DFT results

lanthanum- and titanium-doped Pca2_1 ZrO2 with the two dopants on 12.5% and 6.25% of the cation sites respectively and 3.12% of the O sites vacant for charge compensation, no applied stress, random alloy modelled by one Zr26La4Ti2O62 SQS, single-domain, axis convention: 1 the longest axis, 3 parallel to P on the fluorite-referenced branch by r2SCAN+rVV10 (remark: not checked against measurements; the polar phase is strongly distorted) -> elastic stiffness constant C11 287 GPa, elastic stiffness constant C22 359 GPa, elastic stiffness constant C33 348 GPa, elastic stiffness constant C23 127 GPa, elastic stiffness constant C13 95 GPa, elastic stiffness constant C12 135 GPa
gas-phase dissociative ionization e⁻ + NEt3 → CH3CHN(CH2CH3)2 + H⁺ + 2 e⁻, parent molecule: triethylamine by ωB97M-V//ωB97X-D3(BJ) -> thermochemical reaction threshold ΔE(0 K) 17.23 eV
layered hexagonal (held flat) AlN with Zn on 8.33% of the cation sites and Si on 8.33% of the cation sites, clamped to the wurtzite phase's (0001) plane at +1% biaxial strain, one quasi-random Al40Zn4Si4N48 cell by r2SCAN+rVV10 -> ECN(N) 3.6, average length of bonds to N 1.838 Å
the reaction NbH3Cp2* → NbH3(Cp)* + (Cp)* on Si-terminated NbSi2(10-12) by r2SCAN+rVV10//rev-vdW-DF2 (remark: this method puts whole depositions too far uphill; the surface itself rearranges) -> surface reaction energy ΔE, each adsorbate in its own cell -1.52 eV
cubic diamond (carbon), F interstitial (F_i), μ_i = μ_i(pure element) for every species by DFT-HSE06 (remark: a lower state may be missing; not checked against measurements) -> midgap formation energy 10.64 eV, thermodynamically stable charge state at E_F = E_VBM + E_g/2 1 e, defect formation energy of the +1 charge state for E_F at the valence band edge 7.99 eV, defect formation energy of the 0 charge state for E_F at the valence band edge 11.45 eV
the first transition state in the aqueous cleavage of the Si-O bond of Si(OSiH3)2Cl-OSiH3 (a cluster model of SiO2) by F⁻, 3 further explicit waters, etchant at 1 mol/L, associative path; at this point: Si-F forms by B3LYP-D4/C-PCM -> interatomic distance r(Si-O) for the bond to the departing group 1.617 Å, modulus of the imaginary frequency ω_i 109 cm⁻¹, bond-forming Si–F distance 2.388 Å, ∠(incoming group···central atom–leaving group) 79 °
CoSi in P213, randomly placed P atoms on Si sites, 3.1 per 100 lattice sites, or 6% of the Si sites by DFT-PBEsol -> smallest nearest-neighbour separation between phosphorus atoms 2.78 Å, minimum interatomic distance r_min for P-Si pairs 2.70 Å, minimum interatomic distance r_min for P-Co pairs 2.24 Å, smallest nearest-neighbour separation between silicon atoms 2.67 Å, minimum interatomic distance r_min for Si-Co pairs 2.28 Å, smallest nearest-neighbour separation between cobalt atoms 2.60 Å
aqueous-phase deprotonation [Mn(HO2)(H2O)5]²⁺ → [Mn(O2)(H2O)4]⁺ + H⁺ + H2O, ligand, in any protonation state: peroxide by PBE0-D3(BJ)/SMD//B3LYP-D4 with 12 explicit outer waters (remark: the same calculation in ωB97M-V/SMD missed its lab check; the method's mean absolute error on like measurements is 2.2 log units; spin-contaminated) -> −log₁₀ K_a (T = 25 °C) 1.0